Computed values

According to LDA, Cr3Te (space group Fm-3m) (remark: doubtful) has a ΔEf of 0.41 eV atom⁻¹.
At the r2SCAN level, PbSnZr2Ba4O12 (space group I4/mmm) shows a calculated energy gap of 1.83 eV.
According to r2SCAN, Ge3HfTi2O9 (space group P4mm) (remark: doubtful: it includes the strain energy of another functional's geometry) has a ΔEf of -2.33 eV atom⁻¹.
According to r2SCAN, In3P2As (space group P3m1) has a calculated smallest valence-to-conduction band gap at the same k-point of 0.612 eV.